Ni9Ti2Sb [P4/mmm], point defect Pb_Sb, substituted fraction x = 1/4 by r²SCAN → substitution energy 1.03 eV
CaBa2S3 [P-3m1], point defect La_Ba, 25% La substitution by r²SCAN (remark: doubtful) → net spin moment of the cell 0.225 μB, largest spin moment on one atom 0.066 μB
ZnCdSeTe [R3m], point defect Cd_i[0], vs. pure elements, 28 atoms/cell by r²SCAN → formation energy 1.28 eV
InLa4Te3 [I4/mmm], point defect Pb_In, substituted fraction x = 1/4 by TM → density of states within about 0.4 eV of the Fermi level 0.492 states/eV per atom
Al2AgAu2Sr [P-3m1] by PET-OMat-S (machine-learned potential) → lowest optical phonon at the zone centre (negative if imaginary) 58.51 cm⁻¹
Pd6BBi2 [Fm-3m] by r²SCAN → volume 16.6 Å³ per atom
CuPdPtFe [I-4m2], point defect Ag_Pd, substituted fraction x = 1/8 by MS-PBEl (remark: doubtful: it includes the strain energy of another functional's geometry) → substitution energy 0.89 eV
FeBi2MnO6 [R-3] by GGA-PBEsol → density of states within about 0.4 eV of the Fermi level 0.372 states/eV per atom, spin polarisation near the Fermi level -92.90 %, largest spin moment on one atom 3.495 μB
Ti4C3O [Cmmm] by OFR2 → density of states within about 0.4 eV of the Fermi level 0.324 states/eV per atom
CuYSTe [P21/c] by r²SCAN → hole mass (harmonic mean over directions) 0.456 m_e
W3SiO8 [C222] by r²SCAN → volume 10.7 Å³ per atom
Cu3Au-type Cu3Pt, point defect Ca_Cu, substituted fraction x = 1/24 by r²SCAN → density of states within about 0.4 eV of the Fermi level 0.354 states/eV per atom
CePdSb [P63/mmc] by r²SCAN+SOC → net magnetic moment 0.33 μB per atom [lab value: CePdSb (hexagonal): saturation moment per atom = 0.4 μB (4.2 K, magnetization isotherm)]
Al5Ni2Zr(100) surface [I4/mmm], 4.0 Å thick film by GGA-PBEsol → work function 4.37 eV
SnY4SbSeS [P2/m] by DFT-LDA → volume 24.7 Å³ per atom
MoLi4O5 [P-1], point defect Br_O (site 2 of 5), substituted fraction x = 1/20 by r²SCAN+D3(BJ)-ATM (remark: doubtful: differences from other cells or methods may come from unequal k-meshes, smearings or other settings) → largest spin moment on one atom 0.550 μB